{"formula": "Si–Si bond hydrolysis by liquid water at the (100)-like SiH2-Si edge site of the H-terminated Si10 cage cluster", "case": "pure water, 3 explicit water molecules added, direct reaction, no adduct formed", "xc": "LC-ωPBE-D3(BJ)/SMD//B3LYP-D4", "remark": "this method missed its lab check; the change with temperature is unreliable; rough, as its top isn't a saddle", "common logarithm of the transition-state theory (TST) rate per bond per second in pure water at 80 °C": -9.8, "common logarithm of the transition-state theory (TST) rate per bond per second in pure water at 160 °C": -7.2}
{"formula": "hafnon (HfSiO4)", "case": "oxygen divacancy (VO–VO), ground-state configuration in each charge state", "xc": "r²SCAN", "remark": "not checked against measurements", "lowest diagonal component of the elastic dipole tensor in its principal axes, for charge state +2 and a Fermi level at the valence band edge (positive if it swells the crystal) [eV]": -5.3, "intermediate principal value of the elastic dipole tensor (positive = expansive) for charge state +2, Fermi level at the VBM [eV]": -4.4, "largest principal value of the elastic dipole tensor in charge state +2 with the Fermi level at the VBM (positive for lattice expansion) [eV]": 7.0}
{"formula": "amorphous ternary oxide containing indium and zinc in a mole ratio of 1 to 3", "case": "O atom (bonded to 2 In and 2 Zn; 3.41 Å from the defect) at interstitial H (charge -1; as H on metal; nearest metals Zn at 1.6 Å, Zn at 1.8 Å, Zn at 1.8 Å, Zn at 2.5 Å and Zn at 3.3 Å)", "xc": "LAK on r²SCAN geometries", "remark": "such values missed their lab check; a learned potential made the glass; usually not the lowest form at this charge", "C_Q(¹⁷O) [MHz]": 1.28}
{"formula": "alpha-Al2O3", "case": "substitutional Y on the Al site (YAl), uncharged defects at 1E20/cm3, mean over crystal directions", "xc": "r²SCAN + T-matrix and Boltzmann transport", "remark": "this method missed its lab check", "LTC at 300 K with the defect modelled solely by its mass difference ΔM [W/m·K]": 32.3, "lattice thermal conductivity κ_L at 300 K including only the force-constant perturbation of the defect [W/m·K]": 31.4}
{"formula": "MoF5* + SiH3* -> MoF4* + SiH3F* on Si-terminated tetragonal MoSi2 (112)", "xc": "r²SCAN+rVV10//rev-vdW-DF2", "remark": "this method puts whole depositions too far uphill", "reaction energy with each species adsorbed separately [eV]": 0.30}
{"formula": "C DB backed by three Si atoms near the interface of SiO2 with the polar faces of 4H-SiC, interface model 3", "case": "0.8 Å into the 4H-SiC from interface 2, the C face, (000-1), of 4H-SiC against SiO2, total charge 0, reaction: C• + H2 → C-H + H", "xc": "LC-ωPBE + transition-state theory with a kT/h prefactor", "remark": "one path at one site in one model; the same calculation in HSE06 missed its lab check", "common logarithm of the zero-point-corrected back-reaction rate in s⁻¹ at 125 °C": 8.8, "common logarithm of the zero-point-corrected back-reaction rate in s⁻¹ at 400 °C": 10.7}
{"formula": "Sc-doped monoclinic HfO2 (P21/c) with Sc on 6.25% of cation sites and charge-compensating vacancies on 1.56% of O sites", "case": "+1% biaxial strain relative to the polar phase's (001) plane, lowest-energy orientation for this phase, one Hf30Sc2O63 SQS cell", "xc": "r²SCAN+rVV10", "remark": "not checked against measurements", "smallest pseudocubic lattice constant [Å]": 5.069, "intermediate axis length of the pseudocubic unit cell [Å]": 5.213, "pseudocubic long-axis length [Å]": 5.276}
{"formula": "amorphous ternary oxide containing gallium and zinc in a mole ratio of 2 to 1", "case": "Zn atom (neighbours O at 1.90, 1.90 and 1.94 Å; nearest metal Zn at 2.97 Å; 2.58 Å from the defect) at an O vacancy (charge +2; the missing O was bonded to 2 Ga and 1 Zn; nearest metals Zn at 2.6 Å, Ga at 2.9 Å, Ga at 3.0 Å, Ga at 3.1 Å and Ga at 3.2 Å)", "xc": "LAK ΔSCF on r²SCAN geometries", "remark": "not checked against measurements; a learned potential made the glass; without the cell's charged background, about 0.2 eV higher per unit of positive charge", "core-electron binding energy shift ΔCEBE of Zn 2p from the Zn mean in the defect-free film [eV]": 0.48}
{"formula": "wurtzite AlN co-doped with Sr (8.33% of cation sites) and Zr (8.33% of cation sites)", "case": "no applied stress, one SQS realization with cell contents Al40Sr4Zr4N48", "xc": "r²SCAN+rVV10", "mean basal-plane Born effective charge of Al (⊥ c) [e]": 2.58, "average Born effective charge of Al, ∥ c [e]": 2.72, "mean basal-plane Born effective charge of Sr (⊥ c) [e]": 2.30, "average Born effective charge of Sr, ∥ c [e]": 2.44, "mean basal-plane Born effective charge of Zr (⊥ c) [e]": 3.87, "average Born effective charge of Zr, ∥ c [e]": 4.23}
{"formula": "pyridine adsorbed on Si(100)-(2×1), with one OH and one H on each dimer, and every OH on the same side of the row", "case": "non-dissociative adsorption, θ = 0.85 nm⁻²", "xc": "HSE06-D3//r²SCAN+rVV10", "remark": "not checked against measurements", "adsorption energy E_ads (negative = exothermic) [eV]": -0.77}
{"formula": "AlN", "sg": "P6_3mc", "case": "periodically ordered alloy containing 1 B_Al per 8 Al lattice sites, wurtzite, charge-neutral Al7BN8 supercell, space group P3m1, uniaxial tension along [0001], other stress components relaxed", "xc": "GGA-PBEsol", "tensile Cauchy stress σ at a strain of 1% [GPa]": 3.35, "tensile Cauchy stress σ at a strain of 2.5% [GPa]": 8.56, "tensile Cauchy stress σ at a strain of 5% [GPa]": 17.3, "tensile Cauchy stress σ at a strain of 7.5% [GPa]": 25.3, "tensile Cauchy stress σ at a strain of 8.8% [GPa]": 28.7, "tensile Cauchy stress σ at a strain of 10% [GPa]": 29.7}
{"formula": "β-Ga2O3", "sg": "C2/m", "case": "vacancy of Ga, charge +1, spin 1, on the Ga site with 4 O at a mean 1.84 Å, about C1 symmetry, nucleus: Ga with 6 O at 1.90 to 2.12 Å, 1.97 Å from the atom with the most spin", "xc": "DD-PBE0 on HSE06 geometries", "remark": "a lower, rearranged state exists; the state is in doubt; the isotropic part lacks core polarization", "Fermi contact term for ⁶⁹Ga [MHz]": -41.3, "Ga-69 dipolar hyperfine constant A_dip (A∥ = A_iso + 2A_dip) [MHz]": -0.47}
{"formula": "surface reaction Mo(NH3)Br2(ads) → Mo(NH2)Br2(ads) + H(ads) on the Mo/N-terminated (001) plane of β-Mo2N", "xc": "harmonic transition-state theory on RPBE//rev-vdW-DF2", "remark": "the barrier may be too low, as DFT didn't follow the whole path", "200 °C forward rate constant, log10(k/s⁻¹)": 2.2, "300 °C forward rate constant, log10(k/s⁻¹)": 4.0, "400 °C forward rate constant, log10(k/s⁻¹)": 5.3, "log10(k_rev/s⁻¹) at 300 °C, per site at unit coverages": 4.3}
{"formula": "hydrogenated amorphous carbon (a-C:H) with 36% H (modelled as C96H54)", "case": "one HCl molecule, at one cell's bottleneck, in a ring of 25 C atoms, centred 1.47 Å from the nearest atom of the undisturbed glass, closest contact H to H 1.94 Å", "xc": "r²SCAN on r²SCAN+rVV10 geometries", "remark": "not checked against measurements; the glass is a bond-switching model; for the intact gas, which may also react with the glass", "activation energy for permeation, from the gas phase to the top of the easiest path through the glass [eV]": 2.52, "activation energy for diffusion, from the most stable site to the top of the easiest path through the glass [eV]": 2.05}
{"formula": "polar orthorhombic (Pca21) Hf0.5Zr0.5O2 with Y on 6.25% of the cation sites, Ge on 3.12% of the cation sites and compensating vacancies on 1.56% of the O sites", "case": "stress-free, one quasi-random Zr15Hf14Y2GeO63 cell, single domain, axis 1 the long one and 3 along the polarization as counted from fluorite", "xc": "r²SCAN", "remark": "not checked against measurements; functionals disagree widely", "piezoelectric strain constant d33 [pm/V]": -0.7, "substrate-clamped piezoelectric response d33,f along c [pm/V]": -2.30}
{"formula": "hydrogen-free silicon oxycarbide glass with 9 atomic percent carbon (simulated as Si42C10O64)", "case": "one Xe atom, most stable site in a single supercell, center 3.56 Å from the nearest unperturbed host atom, shortest guest–host distance d(Xe–O) = 3.57 Å, static", "xc": "r²SCAN+rVV10", "remark": "the glass is a bond-switching model", "highest harmonic vibrational wavenumber of the guest in the rigid glass [1/cm]": 40, "harmonic wavenumber ν̃ of the 2nd highest guest mode in a rigid glass matrix [1/cm]": 30, "3rd largest harmonic wavenumber of the guest species with the host immobilized [1/cm]": 20}
{"formula": "SiICH3* decomposition to CH3* + SiI* on an Si-terminated PtSi(011) slab with axes labelled so that b < a < c", "xc": "harmonic transition-state theory on RPBE//rev-vdW-DF2", "200 °C forward rate constant, log10(k/s⁻¹)": 1.1, "300 °C forward rate constant, log10(k/s⁻¹)": 3.1, "400 °C forward rate constant, log10(k/s⁻¹)": 4.5, "log10(k_rev/s⁻¹) at 300 °C, per site at unit coverages": -1.2}
{"formula": "gas-phase reaction between MoOCl4 and CH3OH yielding the addition product Mo(CH3O)(OH)Cl4", "xc": "ωB97M-V//ωB97X-D3(BJ) (ωB97X-V for some structures)", "Eckart transmission coefficient for the highest-energy transition state at 100 °C": 3.2, "Eckart transmission coefficient for the highest-energy transition state at 200 °C": 2, "Eckart transmission coefficient for the highest-energy transition state at 300 °C": 1.6, "Eckart transmission coefficient for the highest-energy transition state at 400 °C": 1.4}
{"formula": "YAl3N4", "sg": "Cm", "case": "substitutional Cl on the N site (ClN), alloy with ordered site occupancy, 2a crystallographic site with 4 adjacent aluminum atoms, 2.02 Å away on average", "xc": "DD-RSH-CAM", "remark": "a lower state may be missing", "(0/2+) defect level above the top of the valence band [eV]": 4.17, "(0/2+) defect level below the bottom of the conduction band [eV]": 0.10}
{"formula": "a-InGaZnO4 obtained at a quenching rate of 3 K ps⁻¹", "case": "Zn atom (bonded to 4 O at 1.85 to 2.08 Å), undefected host, quenched structure no. 7", "xc": "r²SCAN", "remark": "such values missed their lab check; a learned potential made the glass", "⁶⁷Zn quadrupolar coupling constant C_Q [MHz]": -30.6, "EFG asymmetry parameter η": 0.04}
{"formula": "otherwise chlorine-terminated Si(001)-2×1 surface", "case": "reaction Br* + H* → HBr(g) (recombinative desorption) at the two atoms of one dimer (Ge-Br and Ge-H), calculated in a cell of 2.36 square nanometers", "xc": "RPBE//r²SCAN+rVV10", "remark": "not checked against measurements", "reaction energy ΔE with the products at infinite separation [eV]": 1.48, "reaction energy (to the adsorbed products, before desorption) [eV]": 1.35, "ΔE_des (gaseous product) [eV]": 0.13}
{"formula": "SiMe4 adsorbed on a free monolayer of h-BN", "case": "non-dissociative adsorption, θ = 0.74 nm⁻²", "xc": "r²SCAN+rVV10", "remark": "not checked against measurements", "adsorption energy E_ads (negative = exothermic) [eV]": -0.31}
{"formula": "amorphous 2:1:1 indium-gallium-zinc oxide", "case": "Zn atom (neighbours O at 1.88, 1.95, 1.97 and 2.00 Å; nearest metal In at 3.03 Å), undefected host, quenched structure no. 4", "xc": "r²SCAN", "remark": "not checked against measurements; a learned potential made the glass", "initial-state ΔBE(Zn 1s) vs. the Zn mean in the defect-free film [eV]": -0.47}
{"formula": "rearranged m-HfO2(001) slab with HF adsorbed on the bare surface at an areal density of 2.8 nm⁻²", "case": "reaction HF(g) → HF(surface, split or whole), simulation cell with a 1.05 nm² cross-section parallel to the surface", "xc": "RPA@PBEsol//r²SCAN+rVV10", "remark": "not checked against measurements; a rebuilt layer, which a real surface needn't reach", "avg. reaction energy, zero to current coverage [eV]": -2.32}
{"formula": "rutile TiO2", "sg": "P4_2/mnm", "case": "substitutional Zr on the Ti site (ZrTi)", "xc": "DD-RSH-CAM", "remark": "this charge state isn't settled", "shortest Zr–O bond length, q = +2 [Å]": 1.96, "Zr off-site displacement, q = +2 [Å]": 0.46, "shortest Zr–O bond length, q = 0 [Å]": 2.06, "Zr off-site displacement, q = 0 [Å]": 0.01}
{"formula": "splitting of Si(OSiH3)2(CH3)–OSiH3 (a cluster mimicking low-k organosilica) at the Si–O bond by H2F3⁻ under aqueous conditions", "case": "associative pathway, 3 additional explicit waters, etchant concentration 1 mol/L", "xc": "r²SCAN-D4/SMD//B3LYP-D4", "remark": "this method missed its lab check; in ωB97M-V/SMD it lies below a neighboring minimum, so is no barrier from that side", "Gibbs free energy of TS2 (Si–O bond cleavage with 2 H transfers) relative to the separated reactants at 25 °C [kJ/mol]": 52.1}
{"formula": "parallel-plate capacitor of wurtzite-type Al0.67Sc0.33N(0001) with both Al(111) plates grounded", "case": "8-cation-layer monodomain film, zigzag-chain ordering of the minority cation, abrupt interfaces, face-centered cubic aluminum strained to match", "xc": "r²SCAN+rVV10", "remark": "not checked against measurements; an electrode reconstructed", "zero-field out-of-plane polarisation of the structure at the film centre, referenced to the layered hexagonal structure [μC/cm2]": 107.5, "electric displacement field at the center of the film [μC/cm2]": 108.0, "through-thickness strain in the middle of the film relative to bulk strained to the same in-plane lattice [%]": 0.2}
{"formula": "Ta2N", "sg": "P-3m1", "case": "randomly located nitrogen vacancy defects (V_N), concentration 9% on the nitrogen sublattice, 3.0 per 100 sites overall", "xc": "GGA-PBEsol", "d_min(N–N) [Å]": 3.01, "minimum interatomic distance r_min for N-Ta pairs [Å]": 2.12, "d_min(Ta–Ta) [Å]": 2.80}
{"formula": "Hf_W–H_ad defect pair in a free-standing trigonal-prismatic (2H) WSe2 monolayer", "xc": "HSE", "remark": "the same atoms are lower as another defect; not checked against measurements", "formation energy when neutral (from hcp Hf, H2 gas and bcc W) [eV]": -0.31}
{"formula": "organosilicate glass (SiCOH) with CH3/Si = 2/3 (Si27C18O45H54 model)", "case": "reaction Si-CH3 + H2S → Si-SH + CH4 of one molecule with one Si-CH3 bond, for one 1.83 Å Si–C bond selected for low transition-state energy, attacked Si coordinated by 3 O and 1 C, leaving C by 3 H and 1 Si, at 111°, 111° and 111° to the breaking bond", "xc": "r²SCAN+rVV10", "remark": "not checked against measurements; the glass is a bond-switching model", "E(pre-reaction complex) − E(empty glass) − E(free molecule) [eV]": -0.20}
{"formula": "gas-phase reaction AlH2(OiPr) → AlH + iPrOH", "xc": "transition-state theory on ωB97M(2)//PBE0-D3(BJ)", "remark": "not checked against measurements", "log10 k_uni (s⁻¹) in the high-pressure limit at 200 °C": -19.7, "log10 k_uni (s⁻¹) in the high-pressure limit at 300 °C": -13.9, "log10 k_uni (s⁻¹) in the high-pressure limit at 400 °C": -9.8}
{"formula": "perovskite cell of 8 BaTiO3 units with 4 of its titanium atoms replaced by zirconium", "case": "one quasi-random cell, stress-free, space group Cc", "xc": "r²SCAN+rVV10", "remark": "not checked against measurements", "proportion of the valence band edge derived from oxygen states": 0.99, "Ti contribution to the conduction band minimum": 0.78, "Zr contribution to the conduction band minimum": 0.11, "O contribution to the conduction band minimum": 0.08}